Simulation summary

The initial uptake of bis(cyclopentadienyl)dihydridomolybdenum after the inhibitor acetylacetone (enol) (100 Pa; a full layer wherever it stays) on bare Mo(110) versus amorphous SiO2 with 4.1 OH per nm² (precursor at 10 Pa) was studied in transition-state theory on r2SCAN+rVV10 (no better than guessing on published processes) (remark: this method missed its lab check on sticking probabilities; first steps on ideal surfaces, not a film's selectivity; one patch of a glass that a learned potential made; the limits are for a further step that takes 1 s or no time; the slab has a lower form; this approach missed its lab check on selectivity; uptake on Mo(110) may be too high; uptake on SiO2 may be too high), where its lower estimate of log10 of the relative uptake rate, Mo(110) vs. SiO$_2$, at T = 150 °C equals -41.2, its lower estimate of log10 of the relative uptake rate, Mo(110) vs. SiO$_2$, at T = 250 °C equals -29.6, its upper end of the range of log10(rate on Mo(110) / rate on SiO$_2$) for uptake at 150 °C equals -33.7 and its upper end of the range of log10(rate on Mo(110) / rate on SiO$_2$) for uptake at 250 °C equals -27.4.